Simulation summary

crystal & space group & case & theory & result \\
\hline
ordered Ga₀.₆Al₀.₄P & No. 160 & at the lattice parameters of Ga₃Al₂As₅ & DFT (PBE) & wavenumber of the lowest-lying optical phonon at the Brillouin zone centre (negative if imaginary) 57.60 cm^-1 \\
ordered Ga₀.₂₅Al₀.₇₅N & No. 156 & (0001) biaxial strain, ε_∥ = +3%, ε_⊥ = 0 & DFT (PBEsol) & wavenumber of the lowest-lying optical phonon at the Brillouin zone centre (negative if imaginary) 135.6 cm^-1; ⟨ε_∞⟩ 5.007 \\
Mo2SeS3 & - & sheet, -1.6% biaxial strain in its plane & DFT (LDA) & wavenumber of the lowest-lying optical phonon at the Brillouin zone centre (negative if imaginary) 145.8 cm^-1 \\
AlGa₂P₃ & No. 156 & - & DFT (LDA) & wavenumber of the lowest-lying optical phonon at the Brillouin zone centre (negative if imaginary) 72.99 cm^-1; ⟨ε_∞⟩ 9.820; isotropically averaged refractive index n(λ → ∞) 3.134 \\
PbCsIBr₂ & No. 123 & - & DFT (LDA) & wavenumber of the lowest-lying optical phonon at the Brillouin zone centre (negative if imaginary) -36.44 cm^-1 \\
HgCd₅Se₅Te & No. 156 & - & Stillinger-Weber (force field) & wavenumber of the lowest-lying optical phonon at the Brillouin zone centre (negative if imaginary) 28.60 cm^-1 \\
CuNi₄Co₂Fe & No. 25 & - & EAM (force field) & wavenumber of the lowest-lying optical phonon at the Brillouin zone centre (negative if imaginary) 148.0 cm^-1 \\
AuZr2 & I4/mmm & - & DFT (PBE) & wavenumber of the lowest-lying optical phonon at the Brillouin zone centre (negative if imaginary) 87.13 cm^-1 \\
Nb2Zr2TiN5 & R-3m & - & MACE-MPA-0 (machine-learned potential) & wavenumber of the lowest-lying optical phonon at the Brillouin zone centre (negative if imaginary) 66.01 cm^-1 \\
CuPt-ordered In₀.₅Ga₀.₅P & No. 160 & - & AM05 & wavenumber of the lowest-lying optical phonon at the Brillouin zone centre (negative if imaginary) 64.27 cm^-1 \\
Al₂La & No. 227 & at the lattice parameters of CaAl₂ & DFT (PBE) & wavenumber of the lowest-lying optical phonon at the Brillouin zone centre (negative if imaginary) 117.4 cm^-1 \\
BaCaZr2O6 & Pmm2 & - & SevenNet-l3i5 (machine-learned potential) & wavenumber of the lowest-lying optical phonon at the Brillouin zone centre (negative if imaginary) -126.5 cm^-1 \\
WSnO₅ & No. 107 & - & CHGNet 0.3.0 (machine-learned potential) & wavenumber of the lowest-lying optical phonon at the Brillouin zone centre (negative if imaginary) -89.98 cm^-1 \\
PtRhO₄ & No. 65 & - & MACE-MPA-0 (machine-learned potential) & wavenumber of the lowest-lying optical phonon at the Brillouin zone centre (negative if imaginary) 39.23 cm^-1 \\
wurtzite GaAs & P63mc & -1.5% biaxial strain in the (0001) plane & PBEsol+D3 & wavenumber of the lowest-lying optical phonon at the Brillouin zone centre (negative if imaginary) 49.41 cm^-1 \\
InSe & - & two-dimensional structure, strained +3% along both in-plane axes & PET-OMat-S (machine-learned potential) & wavenumber of the lowest-lying optical phonon at the Brillouin zone centre (negative if imaginary) 61.67 cm^-1 \\